Simulation summary

Compound	Theory	Remark	Result
the gas-phase protolysis W((CH3)3CN)2(N(CH3)2)2 + HI → W((CH3)3CN)2(N(CH3)2)I + HN(CH3)2	PW6B95-D3(BJ)//ωB97X-D3(BJ)	the same calculation in ωB97M-V missed its lab check on transition metals' reaction enthalpies	heat of reaction ΔH at 298 K -76.2 kJ/mol
oxidative addition reaction Ir(CH2CHCH2)(CO)2 + SiH2Cl2 → Ir(CH2CHCH2)(SiH2Cl)Cl(CO)2 in the gas phase	ωB97M-V//ωB97X-D3(BJ)	this method missed its lab check on transition metals' reaction enthalpies; the path may end in a higher isomer of the product	heat of reaction ΔH at 298 K -44.4 kJ/mol; ΔG of reaction at 100 °C and 1 bar 23.8 kJ/mol; ΔG of reaction at 200 °C and 1 bar 42.6 kJ/mol; ΔG of reaction at 300 °C and 1 bar 61.3 kJ/mol; ΔG of reaction at 400 °C and 1 bar 79.9 kJ/mol
the gas-phase protolysis In(CH3)2I + HI → In(CH3)I2 + CH4	r2SCAN-D4//ωB97X-D3(BJ)	-	heat of reaction ΔH at 298 K -162.1 kJ/mol
gas-phase formation of WH3F3 and HF from WH2F4 and H2 by protonolysis	PW6B95-D3(BJ)//ωB97X-D3(BJ)	the same calculation in ωB97M-V missed its lab check on transition metals' reaction enthalpies	heat of reaction ΔH at 298 K 78.4 kJ/mol
vapor-phase conversion of RhF6 and TiCl4 into RhClF5 and TiCl3F by exchange of ligands	r2SCAN-D4//ωB97X-D3(BJ)	not checked against measurements	heat of reaction ΔH at 298 K -54.4 kJ/mol
the gas-phase protolysis SiBr2(NH2)2 + NH3 → SiBr(NH2)3 + HBr	CCSD(T)//ωB97X-D3(BJ)	-	heat of reaction ΔH at 298 K 24.0 kJ/mol
the gas-phase ligand exchange RuCl4 + SiH2Cl2 → RuHCl3 + SiHCl3	PBE0-D3(BJ)//ωB97X-D3(BJ)	not checked against measurements; a ground state's spin is unsure	heat of reaction ΔH at 298 K -74.0 kJ/mol
vapor-phase conversion of NbH3Cl2 and SiH4 into NbH4Cl and SiH3Cl by exchange of ligands	r2SCAN-D4//ωB97X-D3(BJ)	not checked against measurements	heat of reaction ΔH at 298 K 131.1 kJ/mol
vapor-phase conversion of WOF4 and Al(CH3)2Cl into WOClF3 and Al(CH3)2F by exchange of ligands	PBE0-D3(BJ)//ωB97X-D3(BJ)	not checked against measurements	heat of reaction ΔH at 298 K 2.3 kJ/mol
gas-phase formation of TiCl2I2 and HCl from TiCl3I and HI by protonolysis	CCSD(T)//ωB97X-D3(BJ)	the same calculation in ωB97M-V missed its lab check on transition metals' reaction enthalpies	heat of reaction ΔH at 298 K 3.2 kJ/mol
the gas-phase protolysis SiCl(CH3)2(OH) + H2O → SiCl(CH3)(OH)2 + CH4	r2SCAN-D4//ωB97X-D3(BJ)	-	heat of reaction ΔH at 298 K -113.6 kJ/mol
the gas-phase protolysis Ti(CH3)Cl3 + HN(CH3)2 → Ti(N(CH3)2)Cl3 + CH4	PW6B95-D3(BJ)//ωB97X-D3(BJ)	the same calculation in ωB97M-V missed its lab check on transition metals' reaction enthalpies	heat of reaction ΔH at 298 K -131.7 kJ/mol
vapor-phase conversion of BBr3 and GeH4 into BHBr2 and GeH3Br by exchange of ligands	ωB97M-V//ωB97X-D3(BJ)	not checked against measurements	heat of reaction ΔH at 298 K -11.6 kJ/mol; ΔG of reaction at 100 °C and 1 bar -21.0 kJ/mol; ΔG of reaction at 200 °C and 1 bar -23.5 kJ/mol; ΔG of reaction at 300 °C and 1 bar -26.0 kJ/mol; ΔG of reaction at 400 °C and 1 bar -28.5 kJ/mol
vapor-phase conversion of TaH3Br2 and BH3 into TaH4Br and BH2Br by exchange of ligands	PW6B95-D3(BJ)//ωB97X-D3(BJ)	not checked against measurements	heat of reaction ΔH at 298 K 116.4 kJ/mol
gas-phase formation of TaH4F and HF from TaH3F2 and H2 by protonolysis	CCSD(T)//ωB97X-D3(BJ)	the same calculation in ωB97M-V missed its lab check on transition metals' reaction enthalpies	heat of reaction ΔH at 298 K 223.7 kJ/mol
the gas-phase ligand exchange IrCl(CO)3 + SiH(CH3)3 → IrH(CO)3 + SiCl(CH3)3	ωB97M-V//ωB97X-D3(BJ)	not checked against measurements	heat of reaction ΔH at 298 K -47.4 kJ/mol; ΔG of reaction at 100 °C and 1 bar -49.8 kJ/mol; ΔG of reaction at 200 °C and 1 bar -50.8 kJ/mol; ΔG of reaction at 300 °C and 1 bar -51.9 kJ/mol; ΔG of reaction at 400 °C and 1 bar -53.1 kJ/mol